DFT results

r²SCAN+rVV10 predicts that Sc6GeTe5 in C2/m has a hyperbolic window width ΔE of 0.00 eV, a CIELAB chroma C*ab of 3, a CIE 1976 lightness (L*) of 62.6, an a* (+ red, − green) of -3, a CIELAB yellow-blue coordinate b* of 0.0 and a minimum plasma energy over polarizations of 2.87 eV.
r2SCAN meta-GGA gives InZr3N2 in P63/mmc a relative spread of the superconducting gap over the Fermi surface (r2SCAN, with any SOC correction) of 63 %, a clean-limit London penetration depth (r2SCAN, with any spin-orbit correction) of 96 nm, a coherence length ξ of the defect-free superconductor from r2SCAN, with any correction for spin-orbit interaction of 36 nm, a λ × mean-squared phonon energy from r2SCAN (SOC correction included, if any) of 730 meV² and a r2SCAN logarithmically averaged phonon energy ħω_log, with the spin-orbit coupling correction if any of 24.2 meV.